| Crystal | Space group | Case | Theory | Result |
|---|---|---|---|---|
| MgB2S4 | I4/m | (100) surface, 13.5 Å film | HISS | electron affinity 3.5 eV |
| Pt3TaTeSe7 | Pm, #6 | 2D sheet, 1 layer | vdW-DF3-opt2 | density of states within about 0.2 eV of the Fermi level 0.400 states/eV per atom |
| chalcopyrite silver aluminium sulfide | - | Li_Al center, 1 in 10 | DFT (r2SCAN) | substitution energy 2.8 eV |
| Zr6Bi2As | P31m, #157 | Hf_Zr center (11-fold site), 1 in 18 | hybrid DFT (HSE06) | density of states within about 0.4 eV of the Fermi level 0.590 states/eV per atom |